rev-vdW-DF2 run on Rh(acac)(CO)2 adsorbed on Rh(211) precovered with 7.3 CO per nm², 1.78 nm² cell, acac: acetylacetonate finished: minimum Rh(ads)-Rh(surf) bond distance = 2.63 Å, shortest adsorbate-to-substrate O–Rh bond distance = 2.21 Å, shortest adsorbate-to-substrate C–Rh bond distance = 1.93 Å, longest carbon-carbon bond length in the adsorbate = 1.50 Å, longest Rh-O bond length in the adsorbate = 2.16 Å, longest C-O bond length in the adsorbate = 1.30 Å